First-principles data

According to PBEsol on HSE06 geometries, the (Mg(B)–Mg(B)) defect complex in hexagonal BN (at the measured lattice, charge -1, spin 1/2, about C1 symmetry, nucleus: N with 2 B at 1.40 Å and 1 Mg at 1.94 Å, 2.73 Å from the atom with the most spin) (remark: this charge is never the stable one) has a ¹⁴N isotropic hyperfine coupling constant of 14.9 MHz, a nitrogen-14 anisotropic hyperfine parameter (A∥ − a)/2 of 4.29 MHz, a quadrupolar coupling constant CQ for nitrogen-14 of -2.11 MHz and a local spin population from Voronoi analysis of 0.081 electrons.
According to r2SCAN ΔSCF, an In atom (with a share of the trapped electrons; neighbours O at 2.09, 2.16, 2.31 and 2.54 Å; nearest metal In at 2.83 Å; 4.63 Å from the defect) at interstitial H (charge -1; as a hydroxyl; nearest metals In at 2.6 Å, Ga at 2.6 Å, In at 2.7 Å, Ga at 2.8 Å and In at 2.8 Å) in amorphous oxide with a metal composition of In:Ga:Zn = 2:3:1 (remark: not checked against measurements; a learned potential made the glass; metals trap two of the electrons, and in HSE06 such forms are almost never as stable as charge +1; includes a lasting rearrangement of the glass; without the cell's charged background, about 0.2 eV higher per unit of positive charge) has an In 3d core-level binding energy shift relative to the In average in the defect-free film of -0.10 eV.
At the r2SCAN+rVV10 level, Ti-doped polar orthorhombic ZrO2 (Pca2₁) with Ti on 12.5% of cation sites (film orientation (001), biaxial strain 0%, one Zr28Ti4O64 SQS, switching path: uniform, via tetragonal) (remark: this method missed its lab check; real films switch at far lower fields) shows a theoretical intrinsic coercivity from the steepest slope of the polarization-reversal path, forward of 10.9 MV/cm and a theoretical intrinsic coercivity from the steepest slope of the polarization-reversal path, backward of 10.0 MV/cm.
According to HSE06, the Ta(Hf) defect in polar orthorhombic HfO2 [Pca2_1, No. 29] (charge -2, spin 1/2, about C1 symmetry, nucleus: O with 3 Hf at 2.05 to 2.49 Å and 1 Ta at 2.10 Å, 2.1 Å from the atom with the most spin) (remark: this charge is never the stable one; the electron may be partly the host's own) has an isotropic hyperfine parameter a for ¹⁷O of 0.23 MHz, a uniaxial hyperfine constant b of the oxygen-17 nucleus (A∥ = a + 2b) of -4.75 MHz, a ¹⁷O quadrupole coupling constant of -1.33 MHz, a ηQ of 0.53, a local spin population from Voronoi analysis of 0.051 electrons and a net p-electron spin within the atom's projector augmented-wave sphere of 0.011 electrons.